Calculated properties

r2SCAN run on LiAl (I4_1/amd, no. 141), neutral Al vacancy (V_Al), (001)-oriented, in-plane biaxial strain of -0.75%, supercell size 32 atoms (remark: doubtful: the k-mesh, or the interpolation on it, may be too coarse) finished: average DOS within approximately ±0.4 eV of the Fermi level = 0.162 states/eV per atom
PBE run on HfTiSSe3 (P3m1, no. 156), neutral Ti interstitial (Ti_i), 24-atom supercell finished: average DOS within approximately ±0.4 eV of the Fermi level = 0.422 states/eV per atom
PBE run on Ti2HfCN2 (Imm2, no. 44), Pb-on-Ti substitution (Pb_Ti) (site 2 of 2), sublattice concentration 1/10 finished: average DOS within approximately ±0.4 eV of the Fermi level = 0.346 states/eV per atom
PBEsol run on B2CTe, Sb-on-Te substitution (Sb_Te) in a sheet, Sb doping level: 25% (remark: doubtful: differences from other cells or methods may come from unequal k-meshes, smearings or other settings) finished: average DOS within approximately ±0.4 eV of the Fermi level = 0.202 states/eV per atom